DFT results

[DFT (PBEsol)] vacancy on the Al sublattice at the Y-terminated (100) facet of Al2Y (C15), most stable bulk-truncated termination (remark: the same calculation in r2SCAN missed its lab check on pure metals' adatoms; its lowest form is Y vacancy plus Y on Al's site; this ideal face wouldn't be stable in equilibrium): migration barrier (along the faster of two perpendicular surface axes) = 1.22 eV, activation energy of diffusion, formation plus migration (along the faster of two perpendicular surface axes, stoichiometric crystal at 300 °C) = 1.62 eV, migration barrier counted from the lowest metastable state on its path (along the faster of two perpendicular surface axes) = 0.75 eV, migration barrier (along the slower of two perpendicular surface axes) = 2.26 eV, activation energy of diffusion, formation plus migration (along the slower of two perpendicular surface axes, stoichiometric crystal at 300 °C) = 2.67 eV, migration barrier counted from the lowest metastable state on its path (along the slower of two perpendicular surface axes) = 1.79 eV
[r2SCAN meta-GGA] diffusion of the Co self-interstitial in bulk CoSi2 (remark: this method missed its lab check): migration barrier = 2.70 eV
[RPBE] diffusion of the Si vacancy in bulk tetragonal WSi2 (remark: the same calculation in r2SCAN missed its lab check): migration barrier = 0.62 eV
[DFT (PBEsol)] Cu vacancy on Al-terminated C2/m CuAl(11-1), reconstructed within the 1×1 surface cell to the lowest energy found, bulk cell angle β = 125° (remark: the same calculation in r2SCAN missed its lab check on pure metals' adatoms; a lower path may exist; another, rearranged cut of this plane is lower; this form of the face wouldn't be stable in equilibrium): migration barrier (along [1-10]) = 1.52 eV, migration barrier (across [1-10]) = 1.66 eV
[optB86b-vdW on r2SCAN geometries] TaB2 in P6/mmm, no. 191, Co_i diffusion (remark: not checked against measurements): migration barrier (within the (001) plane) = 2.87 eV, migration barrier (in all three dimensions) = 3.09 eV, solution energy at the highest saddle (against bulk Co) = 6.73 eV, energy of the true interstitial above the lowest form, where it takes a host atom's site = 2.65 eV, migration barrier as a true interstitial, never resting on a host atom's site = 0.23 eV
[RPBE] vacancy on the Al sublattice at the Ca-terminated (311) facet of Al2Ca (C15), most stable bulk-truncated termination (remark: the same calculation in r2SCAN missed its lab check on pure metals' adatoms; this ideal face wouldn't be stable in equilibrium): migration barrier (along [0-11]) = 0.94 eV, activation energy of diffusion, formation plus migration (along [0-11], stoichiometric crystal at 300 °C) = 1.15 eV
[optB86b-vdW on r2SCAN geometries] Ti2AlN in P63/mmc, W migration by the vacancy mechanism, on Al's site, paired with a vacancy of Al (remark: not checked against measurements; activation energies built on it missed their lab check): migration barrier (within the (001) plane) = 1.00 eV, top of the highest hop in which the guest moves (above the lowest guest-vacancy pair) = 1.00 eV
[RPBE] Al6Re in Cmcm, Al-Re divacancy (remark: the same calculation in r2SCAN missed its lab check on diffusion in compounds; a lower path may exist; may depend on the cell's size): migration barrier (along a) = 3.44 eV, activation energy of diffusion, formation plus migration (along a, stoichiometric crystal at 300 °C) = 5.14 eV, migration barrier counted from the lowest metastable state on its path (along a) = 2.92 eV, migration barrier (along b) = 3.44 eV, activation energy of diffusion, formation plus migration (along b, stoichiometric crystal at 300 °C) = 5.14 eV, migration barrier counted from the lowest metastable state on its path (along b) = 2.92 eV